DFT results

Crystal, Symmetry, Case, Method, Result
Sc4Os7Ge6, Im-3m, -, SOGGA, density of electronic states g(E) within roughly 0.4 eV on either side of the Fermi level 0.706 states/eV per atom
Heusler FeCo2Ge, Fm-3m, -, r2SCAN+rVV10, density of electronic states g(E) within roughly 0.4 eV on either side of the Fermi level 0.238 states/eV per atom; highest spin magnetic moment among all atomic sites 3.143 μB
Ti2CuSn, P4/mmm, "Au substituting for Cu, 1 in 8", HSE12s, density of electronic states g(E) within roughly 0.4 eV on either side of the Fermi level 0.713 states/eV per atom
ScTaAl₄, "F-43m, no. 216", "neutral Sc_Al, 24-atom simulation cell", DFT-HSE06, density of electronic states g(E) within roughly 0.4 eV on either side of the Fermi level 0.229 states/eV per atom
AgTeF₆, "P-31c, no. 163", -, DFT-r2SCAN, density of electronic states g(E) within roughly 0.4 eV on either side of the Fermi level 0.210 states/eV per atom
Ba2Pd6GeAs, R-3m, -, DFT-HSE06, density of electronic states g(E) within roughly 0.4 eV on either side of the Fermi level 0.305 states/eV per atom
SnZnGe₂O₆, "R3, no. 146", "neutral V_O (2-fold site), 40-atom simulation cell", DFT (LDA), density of electronic states g(E) within roughly 0.4 eV on either side of the Fermi level 0.011 states/eV per atom
SrCuSi₂, "P2₁/m, no. 11", -, DFT-HSE06, density of electronic states g(E) within roughly 0.4 eV on either side of the Fermi level 0.268 states/eV per atom